V_O+NH near the interface of amorphous Al2O3 on amorphous InGaZn4O7, 0.1 Å into the amorphous Al2O3 from interface 1
functional: TASK
remark: one site in one model; the passivant doesn't stay bonded at the defect; includes a wider rearrangement of the stack; the same calculation in HSE06 missed its lab check
transition level above valence band of amorphous InGaZn4O7 (+2/0): 0.50 eV

hydrogen interstitial near the heterointerface of an amorphous HfO2 film on amorphous InGaZn4O7, 5.8 Å into the amorphous HfO2 from interface 2, bonded to 1 O at charge +1, bonded to 2 Hf at charge -1
functional: HISS
remark: one site in one model; a metastable level in HSE06; the same calculation in HSE06 missed its lab check
transition level above valence band of amorphous InGaZn4O7 (0/-1): 2.66 eV